Calculated properties

According to r2SCAN, a two-dimensional structure of 4Ha-NbSe2 (5 monolayers) has a density of states within about 0.2 eV of the Fermi level of 0.840 states/eV per atom. At the LDA level, a film, in (110) orientation, of ordered Mg0.5Cd0.5 (about 8 Å thick, with lead in place of the outermost cadmium) shows a density of states within about 0.2 eV of the Fermi level of 0.326 states/eV per atom. According to PBE, a (110) film of CdSe (about 8 Å thick, with Te for the outermost Se) has a density of states within about 0.2 eV of the Fermi level of 0.297 states/eV per atom. At the PBEsol level, Pt2Si in I4/mmm shows a density of states within about 0.2 eV of the Fermi level of 0.249 states/eV per atom and a mean Fermi velocity of 10.50 10⁵ m/s. According to r2SCAN, Hf2P3I3 in Pm has a density of states within about 0.2 eV of the Fermi level of 0.164 states/eV per atom. At the PBE level, the Au3Bi (001) surface in Pmmn (slab thickness = 12.3 Å) (remark: doubtful) shows a density of states within about 0.2 eV of the Fermi level of 0.369 states/eV per atom. According to LDA, a two-dimensional structure of BiO6PbTi2 in R3 (2 monolayers) has a density of states within about 0.2 eV of the Fermi level of 0.176 states/eV per atom. At the RPBE level, the Al4Sr (100) surface in I4/mmm (slab thickness = 4.5 Å) (remark: doubtful) shows a density of states within about 0.2 eV of the Fermi level of 0.601 states/eV per atom. At the PBEsol level, the S2TiV (010) surface in Pmc21 (slab thickness = 17.4 Å) shows a density of states within about 0.2 eV of the Fermi level of 0.655 states/eV per atom. At the PBEsol level, a film, in (100) orientation, of AlGe2SnY2 (≈10-Å-thick layer with the outermost Y substituted by Lu, indices in the ordered crystal's lattice basis) (remark: doubtful) shows a density of states within about 0.2 eV of the Fermi level of 0.572 states/eV per atom. At the PBE level, the AgCo3 (111) surface in Pm-3m (slab thickness = 4.3 Å) shows a density of states within about 0.2 eV of the Fermi level of 0.898 states/eV per atom, a spin polarisation near the Fermi level of -65.27 % and a largest spin moment on one atom of 1.873 μB. At the PBEsol level, Fe3Mn in P-6m2 shows a density of states within about 0.2 eV of the Fermi level of 1.195 states/eV per atom and a mean Fermi velocity of 3.180 10⁵ m/s. According to LDA, the ordered Zr0.5Ti0.5C (010) surface in Pmmn (slab thickness = 7.2 Å) has a density of states within about 0.2 eV of the Fermi level of 0.331 states/eV per atom. According to PBEsol, a (110) film of CoGa (about 12 Å thick, with Hf for the outermost Ga) has a density of states within about 0.2 eV of the Fermi level of 0.649 states/eV per atom. At the PBEsol level, Ce2NiSi3 in P-6m2 (remark: doubtful) shows a density of states within about 0.2 eV of the Fermi level of 1.033 states/eV per atom. According to PBE, Ag2LaNaZn2 in Cm has a density of states within about 0.2 eV of the Fermi level of 0.607 states/eV per atom. According to LDA, D019 Ir3W (remark: doubtful) has a density of states within about 0.2 eV of the Fermi level of 0.619 states/eV per atom. At the PBEsol+SOC level, a film, in (010) orientation, of MoNbW (roughly 9 angstroms thick, using the ordered phase's crystallographic axes) shows a density of states within about 0.2 eV of the Fermi level of 0.856 states/eV per atom. According to r2SCAN, the (001) surface of Si2C in Fd-3m (6.1 Å film) has a density of states within about 0.2 eV of the Fermi level of 0.337 states/eV per atom. According to PBEsol, the CSi3 (11-20) surface in R3m (slab thickness = 16.5 Å) has a density of states within about 0.2 eV of the Fermi level of 0.225 states/eV per atom. According to rev-vdW-DF2, a film, in (100) orientation, of Ge2Pt (about 12 Å thick, with copper in place of the outermost germanium) has a density of states within about 0.2 eV of the Fermi level of 0.501 states/eV per atom. According to PBE, a film, in (10-10) orientation, of PdTe2 (about 11 Å thick, with phosphorus in place of the outermost tellurium) has a density of states within about 0.2 eV of the Fermi level of 0.485 states/eV per atom. According to PBE+SOC, the hcp Ru (0001) surface (slab thickness = 6.4 Å) has a density of states within about 0.2 eV of the Fermi level of 0.922 states/eV per atom. At the PBEsol level, the CuO (101) surface in P42/mmc (slab thickness = 7.6 Å) shows a density of states within about 0.2 eV of the Fermi level of 0.693 states/eV per atom.